Calculated properties

DFT-r2SCAN run on TiRhCoSe4 in No. 8 finished: minimum Co–Se interatomic distance = 2.43 angstrom, minimum Ti–Se interatomic distance = 2.46 angstrom, minimum Rh–Se interatomic distance = 2.50 angstrom
DFT-r2SCAN run on Fe3MnSc2 in No. 194 finished: R(450 nm) = 54 %, R(550 nm) = 54 %, R(633 nm) = 56 %, R(650 nm) = 57 %